Pd8Sn (I4/mmm), (110) surface, 11.7 Å film by DFT-HSE06 => density of states within about 0.2 eV of the Fermi level 0.506 states/eV per atom